Computed values

Bi2CuMnS5 [No. 36] by DFT (r2SCAN) -> net magnetization 0.44 μB per atom
CuNiCo4S8 [No. 216] by DFT (r2SCAN) -> net magnetization 0.00 μB per atom
CsMnScS3 [No. 63] by r2SCAN+rVV10 -> net magnetization 0.00 μB per atom
VAgAl2 [P4/mmm] by DFT (r2SCAN) -> net magnetization 0.00 μB per atom